## Mo/o-ZrO$_2$/Mo stack in short circuit ((001)-oriented Pca2_1 film, (110)-oriented metal), 8 cation planes thick, bcc Mo strained to fit the film, abrupt single-domain model, polarization counted from cubic fluorite, with 1/2 H added for each outermost cation at its top interface, at the top electrode
RPBE on r²SCAN+rVV10 geometries results
remark: the same calculation in r2SCAN+rVV10 missed its lab check; includes any change in the interface's bonding
Δφ$_{Bn}$ on switching P from pointing toward the electrode to pointing away from it: 0.20 eV

## Ru/o-ZrO$_2$/Ru stack in short circuit ((111)-oriented Pca2_1 film, (0001)-oriented metal), 6 cation planes thick, hcp Ru strained to fit the film, abrupt single-domain model, polarization counted from cubic fluorite, with 1/2 O removed and 1/2 N added for each outermost cation at its top interface, at the top electrode
LDA on r²SCAN+rVV10 geometries results
remark: the same calculation in r2SCAN+rVV10 missed its lab check; includes any change in the interface's bonding
Δφ$_{Bn}$ on switching P from pointing toward the electrode to pointing away from it: 0.08 eV